DFT results

Within r²SCAN, orthorhombic calcium azide (Ca(N₃)₂) (Fddd) is found to have a rms displacement at 298 K (Ca, a) of 0.091 Å, a rms displacement at 298 K (Ca, b) of 0.090 Å, a rms displacement at 298 K (Ca, c) of 0.107 Å, a rms displacement at 298 K (N, a) of 0.107 Å, a rms displacement at 298 K (N, b) of 0.116 Å and a rms displacement at 298 K (N, c) of 0.133 Å.
Within r²SCAN, MnSb2S4 (Pnma) (at 300 K) is found to have a lattice thermal conductivity of 1.4 W/(m K), an isotopically pure lattice thermal conductivity of 1.4 W/(m K), a lattice thermal conductivity in 100 nm grains of 1.1 W/(m K), a lattice thermal diffusivity of 0.83 mm²/s, an isochoric heat capacity of 1.67 MJ/(m³ K) and a heat capacity weighted anharmonic linewidth percent of frequency of 4.8.
monoclinic Gd₂SCl₄ (C2/c) was studied in HSE, where its electronic permittivity equals 4.14, its refractive index equals 2.03, its birefringence equals 0.073, its reflectance below the gap equals 0.116 and its electronic polarisability equals 20.4 Å³ per formula unit.
cubic Mg₃HgTe₄ (P4̄3m) was studied in r2SCAN+rVV10 and r2SCAN (remark: signs depend on the cell's orientation), where its piezoelectric stress coefficient (e14) equals 0.13 C/m².
Hole carriers in melilite-type Ba₂MgGe₂O₇ was studied in HSE06 + spin-orbit coupling (remark: The holes are so heavy that they may hop rather than move in bands, which the calculation assumes), where its Seebeck coefficient at 600 K (doping 1e+18 per cm³) equals 841 μV/K, its Seebeck coefficient at 600 K (doping 1e+19 per cm³) equals 643 μV/K, its Seebeck coefficient at 600 K (doping 1e+20 per cm³) equals 444 μV/K and its Seebeck coefficient at 600 K (doping 1e+21 per cm³) equals 246 μV/K.
Within r2SCAN + spin-orbit coupling, hexagonal Al₅C₃N (P6₃/mmc) is found to have a undoped Seebeck coefficient (900 K) of -728 μV/K.
Hole carriers in orthorhombic strontium bismuth tantalate (SrBi₂Ta₂O₉) (Aea2) was studied in r2SCAN + spin-orbit coupling, where its Seebeck coefficient at 900 K (doping 1e+18 per cm³) equals 830 μV/K, its Seebeck coefficient at 900 K (doping 1e+19 per cm³) equals 632 μV/K, its Seebeck coefficient at 900 K (doping 1e+20 per cm³) equals 433 μV/K and its Seebeck coefficient at 900 K (doping 1e+21 per cm³) equals 233 μV/K.
Within HSE, monoclinic Ba₂YWO₆ (C2/m) is found to have an electronic permittivity of 4.53, a refractive index of 2.13, a birefringence of 0.088, a reflectance below the gap of 0.130 and an electronic polarisability of 19.3 Å³ per formula unit.